Simulation summary

r2SCAN with semicore states run on non-crystalline In–Ga–Zn oxide with [In]:[Ga]:[Zn] = 5:1:6, O atom (bonded to 1 Ga and 3 Zn at 1.90 to 2.04 Å), defect-free, quenched sample 5 (remark: such values missed their lab check; a learned potential made the glass) finished: ¹⁷O C_Q = -2.51 MHz
DFT-r2SCAN run on In-Ga-O in the amorphous phase (In:Ga at. ratio 1:5), Ga atom (neighbours O at 1.85, 1.85, 1.85 and 1.90 Å; nearest metal In at 2.95 Å; 2.27 Å from the defect) at an O vacancy with one H 3.9 Å away (charge 0; as H on metal; the missing O was bonded to 1 In and 2 Ga; the metals nearest to the vacant site are Ga at 1.8 Å, In at 1.8 Å, Ga at 2.3 Å, In at 3.3 Å and Ga at 3.5 Å) (remark: a learned potential made the glass; this form is never the stable one in HSE06) finished: spin-up minus spin-down s-electron count in the atomic PAW sphere = -0.001 electrons, atomic p spin population (PAW sphere) = -0.001 electrons, d spin density integrated over the atom's PAW sphere = 0.003 electrons
HSE06 ΔSCF on r2SCAN+rVV10 geometries run on hydroxylated monoclinic HfO2(-111) slab carrying 2.3 terminal OH groups, 2.3 bridging OH groups and 2.3 H2O molecules per square nanometer of surface, C atom (in C2H7N, which has no bond to the surface; bonded to 3 H and N; one of 2 alike) of reacted Hf(NMe2)4 (split into C6H19HfN3 (with H from the slab, on Hf and O) and C2H7N (with H from the slab, with no bond to the surface)), coverage 0.76 per nm² (remark: its lab check passed, but had no case like this; other products may be lower) finished: C 1s BE (vs. E_vac of the adsorbate-free surface, one-point calibration to experiment) = 291.28 eV
PW6B95-D3(BJ)//ωB97X-D3(BJ) run on protonolysis reaction SiH2(CH3)2(g) + H2(g) → SiH3CH3(g) + CH4(g) finished: 298 K reaction enthalpy = -16.7 kJ mol⁻¹
DFT-PBEsol run on layered Ruddlesden-Popper perovskite Sr5Zr4O13, stress-free (remark: not checked against measurements) finished: E − E(4 perovskite SrZrO3 + 1 rock-salt SrO) = 69.8 meV per formula unit
DFT-HSE06 run on interstitial O in amorphous In-Ga oxide (In:Ga = 1:1), mean over 3 sites with 3 In + 1 Ga around the defect's anion (remark: a learned potential made the glass; not checked against measurements; it may sooner change its charge at some sites; a lower hop is often missed) finished: lowest single-hop barrier (charge -2, the spare oxide ion moves on) = 0.80 eV
DFT-r2SCAN run on tetragonal rutile SnO2, cobalt incorporated on the tin sublattice, net spin 3 μB at charge 0 and 4 μB at charge -1, in a metastable form at charge 0 (remark: a lower electronic state was found; this method missed its lab check) finished: (0/1-) defect level above the top of the valence band = 0.70 eV, (0/1-) defect level below the bottom of the conduction band = 1.08 eV
optB88-vdW//rev-vdW-DF2 run on Langmuir–Hinshelwood step cyclo[CH(O)CHCHCH2CHCH](a) + O(a) → cyclo[CH(O)CHCHCHCHCH](a) + OH(a) over Ir(100) (remark: not checked against measurements) finished: reaction energy E_rxn, non-interacting separate adsorbates = -0.28 eV
r2SCAN+rVV10 run on ferroelectric o-phase (Pca21) ZrO2 (001) layer between two grounded Mo (110) contacts, 8 cation planes thick, bcc Mo strained to fit the film, abrupt single-domain model, polarization counted from cubic fluorite, with 1/2 O removed and 1/2 N added for each outermost cation at its top interface, polarized toward the top interface, at the interface that the polarization points toward (remark: not checked against measurements; the film reconstructed here) finished: film–electrode spacing, measured from the outermost cations to the first electrode plane = 2.54 Å, electrode rumpling (first atomic layer) = 0.38 Å, areal Bader charge density of the nearer half of the electrode = 2.36 e/nm², avg. Bader charge, outermost film N = -1.53 e, avg. Bader charge, outermost film O = -1.27 e, greatest out-of-plane protrusion of the film's N atoms past its interfacial cation layer = 1.19 Å
rev-vdW-DF2 run on (2×1)-reconstructed Ge(100) surface with each dimer atom capped by a single H, band of the symmetric Hf-N stretch of N bonded to two C and Hf (mixed with the rock of CH3 bonded to N; symmetric N-C stretch of CH3 bonded to N; one mode per cell) at the reacting site after the step Ge-H* + Hf(NMe2)4 → Ge-Hf(NMe2)3* + HNMe2, 1.3 nm² cell (remark: not checked against measurements; the product may have lower forms) finished: integrated IR absorption intensity per cell, polarised along the surface normal = 2.3 km/mol
rev-vdW-DF2 run on AlH(CH3)2 adsorbed on Al-terminated RuAl(100) precovered with 3.1 (Cp) per nm², 1.61 nm² cell (remark: an adsorbed state may be short-lived) finished: shortest adsorbate-to-substrate H–Al bond distance = 1.76 Å, Al–C bond length in the adsorbate = 1.97 Å, Al–H bond length in the adsorbate = 1.74 Å
r2SCAN+rVV10 run on Q³ α-cristobalite SiO2(101) surface (4.9 SiOH nm⁻²), band of the Si-O stretch of OH bonded to Si (one mode per cell) at the reacting site after the step O-Hf(C5H5)(NMe2)(OH)* + H2O → O-Hf(C5H5)(OH)2* + HNMe2 (earlier: HfCp(NMe2)3 binds at O-H and loses NMe2 as HNMe2, then H2O replaces the grafted group's NMe2 with OH, releasing HNMe2), 1.6 nm² cell (remark: such values missed their lab check in r2SCAN+rVV10; the product may have lower forms) finished: band position (harmonic approximation) = 949 cm-1, harmonic wavenumber with deuterium substituted for hydrogen = 948 cm-1
LAK on r2SCAN geometries run on amorphous In-Ga-Zn oxide (In:Ga:Zn = 3:2:1), O atom (bonded to 3 In and 1 Zn; 3.18 Å from the defect) at an O vacancy holding two H (charge 0; as two H on metals; the missing O was bonded to 1 In, 1 Ga and 1 Zn; nearest metals Ga at 1.8 Å, Zn at 1.9 Å, In at 2.2 Å, Ga at 3.2 Å and Ga at 3.5 Å) (remark: such values missed their lab check; a learned potential made the glass) finished: ¹⁷O C_Q = 2.06 MHz
LAK on r2SCAN geometries run on amorphous In-Ga-Zn oxide (In:Ga:Zn = 2:1:2), In atom (bonded to 6 O; 3.74 Å from the defect) at an O vacancy holding one H (charge +1; as H on metal; the missing O was bonded to 2 Ga and 1 Zn; nearest metals Ga at 1.7 Å, Zn at 2.1 Å, Ga at 2.8 Å, Zn at 2.9 Å and In at 3.4 Å) (remark: such values missed their lab check, which had only other elements; a learned potential made the glass; includes a lasting rearrangement of the glass) finished: indium-115 quadrupolar coupling C_Q = -133 MHz
r2SCAN with HSE06 band edges run on rhombohedral YOF (R-3m), gold incorporated on the yttrium sublattice (remark: a further charge may be stable) finished: highest thermodynamically stable charge state = 0.00 e, minimum stable charge state = -4 e
r2SCAN ΔSCF on r2SCAN+rVV10 geometries run on clean (100) surface of MgO, C atom (bonded to 2 F and C) of intact adsorbed hexafluorobutadiene, coverage 0.71 per nm² (remark: its lab check passed, but had no case like this; at best metastable, as a reacted form is lower; less sure, as electrons probably drifted into a level that the hole pulls down) finished: C 1s BE (vs. E_vac of the adsorbate-free surface, one-point calibration to experiment) = 294.01 eV